Calculated properties

* clean Pt(111), adsorbed product of the step TaCl5 → TaCl4* + Cl*, coverage 0.94 per nm²: r²SCAN on r²SCAN+rVV10 geometries (remark: the program warned about the relaxation's electronic state; the product may have lower forms) WF after adsorption 5.76 eV
* conversion of adsorbed SiH$_{4}$ and adsorbed iodine into adsorbed SiH$_{3}$ and adsorbed HI on Si/Ti-terminated Ti$_{5}$Si$_{3}$(0001): rev-vdW-DF2 (remark: not checked against measurements; the program warned about an electronic state) ΔE$_{rxn}$ (species adsorbed separately) 2.40 eV
* Zn-substituted GaSb (F-43m, 3.12% Zn occupancy on the Ga site, 5.5×10²⁰ cm⁻³), periodic array of neutral dopants, at the undoped r2SCAN+rVV10 lattice, no spin-orbit coupling: TASK on r²SCAN geometries (remark: not checked against measurements) computed undoped host band gap 0.891 eV
* wurtzite GaN (P6$_{3}$mc, No. 186), strontium atom occupying a gallium lattice site, charge +1, spin 1, about Cs symmetry, nucleus: Ga with 4 N at 1.92 to 1.96 Å, 1.96 Å from the atom with the most spin, mean of 2 alike: PBEsol on HSE06 geometries e²qQ/h for ⁶⁹Ga 15.7 MHz, Voronoi spin population of the atom -0.003 electrons
* Na interstitial in a-TiN, relaxed from the largest voids, mean over sites: RPBE on r²SCAN geometries (remark: the same calculation in r2SCAN missed its lab check; a learned potential made the glass; the glass settled further at some sites; an estimate, as the glass settled further at some sites; single hops understate the barrier to diffusion) insertion energy at the transition state of the easiest hop, with respect to bulk Na 3.06 eV
* clean Co(0001), surface Co atom (bonded to 9 Co, and to Co of the adsorbate; level with the adsorbate-free surface's top heavy atom; one of 3 alike) beside the adsorbed product of the step Co(C5H5)(CO)* → Co(C5H5)* + CO* (earlier: CoCp(CO)2 dissociates at its bond to CO), coverage 1.19 per nm²: PBEsol ΔSCF on r²SCAN+rVV10 geometries (remark: its lab check passed, but had no case like this; its calibration, in a metal, may not carry over; the product may have lower forms; about the mean of a spin-split line) BE(Co 2p3/2) relative to the Fermi edge with single-line experimental calibration 778.34 eV
* Ti segregated at the Σ9 (114)[1-10] symmetric tilt grain boundary in fcc Rh, most stable site, one solute atom per 1.23 nm²: DFT-r2SCAN closest Ti-Rh separation at the solute atom 2.61 Å, Bader charge of the Ti solute 1.57 e, V$_{Voronoi}$ of the Ti solute 15.0 Å3
* gas-phase insertion pathway from SiH$_{3}$N(CH$_{3}$)$_{2}$ + SiHCl to CH$_{3}$N(CH$_{3}$)SiH$_{2}$SiH$_{2}$Cl: PBE0-D3(BJ)//ωB97X-D3(BJ) molar reaction enthalpy Δ$_{r}$H at T = 298 K -202.6 kJ mol⁻¹
* YCl$_{3}$ + SiHCl$_{3}$ → Y(SiCl$_{3}$)Cl$_{2}$ + HCl (silylation, gas phase): collision-limit rate theory on ωB97M-V//ωB97X-D3(BJ) (remark: not checked against measurements; no saddle was found, and the real rate may be far lower; a species has a lower isomer; an atom bridges the metal and another atom in the product) log10 of an upper bound on the high-pressure-limit rate coefficient in cm³ molecule⁻¹ s⁻¹ at 100 °C -30.6, log10 of an upper bound on the high-pressure-limit rate coefficient in cm³ molecule⁻¹ s⁻¹ at 200 °C -26.2, log10 of an upper bound on the high-pressure-limit rate coefficient in cm³ molecule⁻¹ s⁻¹ at 300 °C -23.4, log10 of an upper bound on the high-pressure-limit rate coefficient in cm³ molecule⁻¹ s⁻¹ at 400 °C -21.4
* Mo diffusion along the (11-23)[1-100] symmetric tilt grain boundary in hcp Ru: RPBE (remark: the same calculation in r2SCAN missed its lab check; may depend on the cell's width) activation energy in the easiest direction minus the bulk value -2.41 eV, activation energy of the triple product sδD_gb minus that of bulk diffusion (easiest direction) -2.71 eV
* InAl$_{3}$As$_{4}$ (P-43m, No. 215), yttrium atom occupying an indium lattice site, an ordered alloy, in the growth that favours it most, with chemical potentials relative to the elements of -2.86 eV for Y and 0 eV for In: r²SCAN with HSE06 band edges (remark: not checked against measurements) charge-state 0 formation energy (E$_{F}$ at the VB maximum) 2.03 eV, defect formation energy at mid-gap 2.03 eV
* Si0.5Ge0.5(100)-(2×1), with one H on each dimer atom, etch step (*Ge)(*Si)(*SiH)GeH + H2O(g) → (*Ge)(*SiH)GeH(OH) + *SiH (H2O breaking the Ge-Si back bond), at the Ge that starts bonded to H at 1.54, Si at 2.40, Si at 2.46 and Ge at 2.44 Å, whose 2.40 Å bond breaks, 1.22 nm² cell: r²SCAN+rVV10 (remark: this method missed its lab check on barriers; one random arrangement of the alloy) energy barrier from the adsorbed reactants to the transition state 1.86 eV, transition-state energy relative to the separated reactants 1.60 eV, ΔE‡_rev 1.00 eV, largest energy rise from any state to a later one on the reaction profile (overall barrier) 1.86 eV
* α-quartz SiO$_{2}$ (P3$_{2}$21, No. 154), complex formed by a copper interstitial defect and a boron atom occupying a silicon lattice site, net spin 0 μB at charge 0 and 1 μB at charge -1: DD-r²SCAN (remark: one charge is never the lowest (negative U); from an extrapolated curve; such barriers missed their lab check, and real ones can be far lower) classical activation energy for electron capture at charge 0, from the CC diagram 0.14 eV, Marcus barrier for electron capture in charge state 0 0.17 eV
* V_O near the orthorhombic Hf$_{0.5}$Zr$_{0.5}$O$_{2}$(100)/amorphous Al$_{2}$O$_{3}$ interface, 0.7 Å into the amorphous Al2O3 from interface 1, at a site bonded to 2 Al + 1 Hf: DFT-r2SCAN (remark: one site in one model; the glass itself may hold the carrier; the same calculation in HSE06 missed its lab check) ε(+1/0) − E$_{VBM}$ (orthorhombic Hf$_{0.5}$Zr$_{0.5}$O$_{2}$) 4.04 eV
* In-Zn-O in the amorphous phase (In:Zn at. ratio 2:1), In atom (bonded to 5 O; to 6 O without the defect; 2.63 Å from the defect) at an O vacancy holding two H (charge 0; as two H on metals; the missing O was bonded to 4 In; nearest metals In at 1.9 Å, In at 2.1 Å, In at 2.4 Å, In at 2.6 Å and In at 3.4 Å): HSE06 on r²SCAN geometries (remark: such values missed their lab check, which had only other elements; a learned potential made the glass; the sign means little, as η is near 1) nuclear quadrupole interaction constant C_Q(¹¹⁵In) 209 MHz
* calcium-doped Hf$_{0.75}$Zr$_{0.25}$O$_{2}$ in the polar Pca2_1 phase, Ca on 3.12% of cation sites with compensating V_O on 1.56% of O sites, stress-free, one quasi-random Hf23Zr8CaO63 cell, single domain, axis 1 the long one and 3 along the polarization as counted from fluorite: DFT-PBEsol (remark: not checked against measurements) C44 84 GPa, C55 82 GPa, C66 118 GPa
* volume diffusion of phosphorus in iridium: RPBE (remark: the same calculation in r2SCAN missed its lab check) E$_{m}$ of the substitutional P–Ir vacancy pair 1.40 eV
* an extra Rh atom in amorphous LaAlO3, charge 0, mean over cells: DFT-r2SCAN (remark: a learned potential made the glass) Bader charge of Rh at the start of migration -0.03 e, total spin moment at the initial state (IS) of the hop 1 Bohr magnetons, d$_{NN}$(Rh) in the initial state of migration 2.10 Å, strain energy of the glass in the initial state of migration 0.59 eV
* silicon nitride wet-etch step in which water, aided by H$_{3}$PO$_{4}$, cleaves the Si–N bond of Si(NH$_{2}$)$_{2}$-NH in the ring cluster model Si(NH$_{2}$)$_{2}$NH(SiH$_{2}$NH) in aqueous solution, 3 further explicit waters, etchant at 1 mol/L, associative path: LC-ωPBE-D3(BJ)/SMD//B3LYP-D4 (remark: this method missed its lab check) Gibbs free energy of the reactant complex relative to the separated reactants at 25 °C -10.2 kJ mol⁻¹, relative Gibbs energy of TS1 (Si-O formation, 25 °C, separated reactants taken as zero) 2.1 kJ mol⁻¹, Gibbs free energy of the first intermediate (adduct) relative to the separated reactants at 25 °C -10.7 kJ mol⁻¹, ΔG of the second intermediate vs. separated reactants (adduct, 25 °C) -40.0 kJ mol⁻¹, TS3 free energy referenced to the free reactants (H transfer, 25 °C) -39.2 kJ mol⁻¹, relative free energy ΔG of the adduct INT3 at 25 °C with the separated reactants as reference -61.4 kJ mol⁻¹
* the gas-phase protolysis TiH(CH3)Cl2 + H2 → TiH2(CH3)Cl + HCl: r²SCAN-D4//ωB97X-D3(BJ) (remark: the same calculation in ωB97M-V missed its lab check on transition metals' reaction enthalpies) molar reaction enthalpy Δ$_{r}$H at T = 298 K 207.9 kJ mol⁻¹
* reaction Ti(CH3CH(CH3)O)(NH3)* → Ti(CH3CH(CH3)OH)(NH2)* on N/Ti-terminated TiN(100): r²SCAN+rVV10//rev-vdW-DF2 (remark: this method puts whole depositions too far uphill) ΔE$_{rxn}$ (species adsorbed separately) 0.79 eV
* reaction Ti(CH3)2Cp2* → Ti(cyclo[CCHCHCHCH])(CH3)2(Cp)* + H* on Si-terminated TiSi(210) (axes b < c < a): harmonic transition-state theory on rev-vdW-DF2 (remark: this method missed its lab check on barriers; an adsorbate's ring lies on the surface, and has nearly left its metal) log10(k$_{rev}$/s⁻¹) at 300 °C, per site at unit coverages -1.6
* reaction AlH3(N(CH3)3)* → AlH3* + N(CH3)3* on Al-terminated θ-CuAl2(001) precovered with 2.2 hfac per nm², 1.83 nm² cell, hfac: hexafluoroacetylacetonate: harmonic transition-state theory on optB88-vdW//rev-vdW-DF2 (remark: the same calculation in rev-vdW-DF2 missed its lab check on clean surfaces' barriers; the layer has a lower arrangement that the search missed; the surface itself rearranges; counts from the reactant's rearranged layer; the search may have missed a lower arrangement of the layer; no saddle, and the path may rise further; may be too fast, as any rise to the separated fragments isn't counted) common logarithm of the reaction probability per surface collision from the gas phase at 300 °C, layer blocking not included 0.0
* GeSe$_{2}$ with an amorphous structure, one Cl2 molecule, at one cell's lowest site, centred 3.35 Å from the nearest atom of the undisturbed glass, closest contact Cl to Se 2.66 Å: PBE0-D3(BJ) on r²SCAN+rVV10 geometries (remark: not checked against measurements; a learned potential made the glass; for the intact gas, which may also react with the glass; the gas is partly an ion, which semilocal DFT favours) dissolution energy (referenced to the free gas, negative if favorable) -0.37 eV
* O vacancy with added H near the amorphous ZrO$_{2}$/amorphous Al$_{2}$O$_{3}$ interface, 0.6 Å into the amorphous ZrO2 from interface 1: DFT-HSE06 (remark: one site in one model) total spin magnetic moment (q = -1) 0.00 Bohr magnetons, d$_{min}$ of the H atom (bond to Zr, q = -1) 1.881 Å, net atomic charge on the H atom from IAO population analysis, charge state -1 -0.21 e
* gas-phase ligand-exchange reaction MoO$_{2}$Br$_{2}$ + GeH$_{4}$ → MoH(O)$_{2}$Br + GeH$_{3}$Br: CCSD(T)//ωB97X-D3(BJ) (remark: not checked against measurements; its basis overbinds saddles with such heavy atoms, so the barrier is probably too low) activation enthalpy at 298 K relative to the separated reactants on the singlet surface 118.6 kJ mol⁻¹
* W (Im-3m, No. 229), rhenium atoms randomly occupying tungsten lattice sites, 25.0 per 100 lattice sites: LDA on PBEsol geometries N(E$_{F}$) 0.71 states/(eV atom)
* amorphous indium gallium zinc oxide with an atomic ratio of In:Ga:Zn = 3:2:1, O atom (neighbours In at 2.11 Å (which has 6 O), In at 2.16 Å (6 O), In at 2.21 Å (6 O), Zn at 2.22 Å (5 O)), defect-free, quenched sample 6, 1 eV broadening, energy scale calibrated to ZnO's measured peak: LAK with a full core hole on r²SCAN geometries (remark: not checked against measurements; a learned potential made the glass) maximum cross-section σ$_{max}$ of the 1st of 4 O K-edge absorption peaks 1.02 Mb, cross section at the 2nd of 4 maxima in the O K-edge NEXAFS 0.69 Mb, peak absorption cross section σ$_{peak}$ at the oxygen K edge (3rd peak out of 4) 0.64 Mb, oxygen K-edge X-ray absorption cross section at peak 4 of 4 0.64 Mb
* the reaction AlCl* → Al* + Cl* on Al/Rh-terminated RhAl(110) precovered with 4.9 AlCl per nm², 1.01 nm² cell: harmonic transition-state theory on r²SCAN+rVV10//rev-vdW-DF2 (remark: the same calculation in rev-vdW-DF2 missed its lab check on clean surfaces' barriers; an adsorbed state may be short-lived; the barrier may be too high, as the path starts above the reactants' lowest state) log10(k$_{rev}$/s⁻¹) at 300 °C, per site at unit coverages 8.0
* wet-etch step in which HBr in water breaks the Al-As bond of the AlAs cluster model Al(OH)$_{2}$(H$_{2}$O)-AsH$_{2}$, 3 further explicit waters, etchant at 1 mol/L, its parts already together, direct path with no adduct: PBE0-D3(BJ)/SMD//B3LYP-D4 (remark: this method missed its lab check; includes the metal's uptake of water; the metal may hold too few waters) Gibbs free energy of the reactant complex relative to the separated reactants at 25 °C -22.8 kJ mol⁻¹, ΔG‡ of the first step (H transfer) measured from the separated reactants at 25 °C 11.3 kJ mol⁻¹, free energy of the intermediate with respect to the isolated reactants at 25 °C (bond unbroken, no new group on the metal center except water) -61.5 kJ mol⁻¹, G(TS2) − G(separated reactants), Al–Br forming, Al–As breaking, 25 °C -27.1 kJ mol⁻¹, free energy of the product complex with respect to the isolated reactants at 25 °C -76.9 kJ mol⁻¹
* gas-phase dissociation Mn(iPr-amd)2⁻ → Mn(iPr-amd) + iPr-amd⁻, iPr-amd: N,N'-diisopropylacetamidinato: ωB97M-V//ωB97X-D3(BJ) (remark: not checked against measurements; the ion is at best metastable) E$_{diss}$ at 0 K 1.64 eV
* gaseous AlBr3(CO), name: tribromo(carbonyl)aluminium: binary-encounter-Bethe (BEB) theory on G0W0 levels//ωB97X-D3(BJ) (remark: not checked against measurements) electron collisional ionisation rate coefficient in a Maxwellian plasma with kT_e = 2 eV 5e-16 m³/s, electron collisional ionisation rate coefficient in a Maxwellian plasma with kT_e = 3 eV 4.4e-15 m³/s, electron collisional ionisation rate coefficient in a Maxwellian plasma with kT_e = 5 eV 2.8e-14 m³/s, electron collisional ionisation rate coefficient in a Maxwellian plasma with kT_e = 10 eV 1.4e-13 m³/s